Computed values

When TiCpCl2 adsorbed on N/Ti-terminated TiN(100) is calculated with rev-vdW-DF2, the shortest Ti–N bond length between adsorbate and surface is 2.05 Å, the minimum Ti-Ti bond length between adsorbate and surface is 3.00 Å, the shortest Cl–Ti bond length between adsorbate and surface is 2.49 Å, the largest Ti-C bond length inside the adsorbate is 2.40 Å, the longest carbon-carbon bond length in the adsorbate is 1.44 Å and the internal Ti-Cl bond length of the adsorbate is 2.37 Å.